r²SCAN+rVV10 predicts that CoGa2Se3 (P63/mmc) has a theoretical density of 5.64 g cm⁻³, a decomposition energy (negative if stable) of 166 meV/atom, a cohesive energy per atom of 3.61 eV per atom and a density of states at the Fermi level of 0.16 per eV per atom. r²SCAN+U gives Fe2W2O9 (Cmc2_1, #36) a V/N of 14.3 A^3/atom. r²SCAN predicts that Ti6GaC (R-3, #148) has an incompressibility of 128 GPa. r²SCAN predicts that Ti6CuGa (P3m1, #156) has a ΔH_f of -0.14 eV per atom. r²SCAN gives Y2Ga11O4 (R-3m) a net magnetization of 0.00 Bohr magnetons per atom. r²SCAN+rVV10 gives P4O9 (P2_1/m, #11) a shear modulus of elasticity of 24 GPa and an elastic modulus of 61 GPa. r²SCAN+rVV10 gives Fe2CuAuP2 (Pm, #6) a largest atomic magnetic moment of 2.12 μ_B, a μ_0M of 0.00 T, an unsigned degree of spin polarisation at E_F of 0.00 % and a FM stabilisation energy against the most favourable competing order of -40 meV per magnetic atom. r²SCAN+U+rVV10 gives Ta2MoO7 (C2/c, #15) (remark: the magnetic order is undecided) a net magnetization of 0.20 Bohr magnetons per atom.